1. Na2AgCoCl6 (P-3m1): HSE06 hybrid DFT theoretical band gap 2.50 eV
2. trigonal S (sulfur) (P3₂21, No. 154), +0.5% [0001] uniaxial strain: HSE06+D3 theoretical band gap 3.39 eV [expt.: unstrained S (native sulfur, Fddd): band gap = 2.6 eV (approximate)]
3. orthorhombic Ga₆AlPSb₆ (Imm2, No. 44), (001) biaxial strain, ε_∥ = -3%, ε_⊥ = 0: DFT (PBEsol) theoretical band gap 0.35 eV
4. YbMnSb2 (P4/nmm), spins up-up-down-down: BLYP (remark: 4f levels left out) theoretical band gap 0.00 eV